First-principles data

At the r²SCAN level, an O atom (bonded to 2 In and 1 Zn; 3.16 Å from the defect) at an O vacancy (charge 0; the missing O was bonded to 2 In and 1 Ga; nearest metals In at 1.7 Å, In at 2.1 Å, Ga at 2.4 Å, Ga at 3.1 Å and Ga at 3.4 Å) in a-InGaZnO4 obtained at a quenching rate of 270 K ps⁻¹ (remark: such values missed their lab check; a learned potential made the glass; the structure isn't a minimum in HSE06) shows a quadrupole coupling C_Q of ¹⁷O of 5.53 MHz and a field-gradient asymmetry η of 0.39.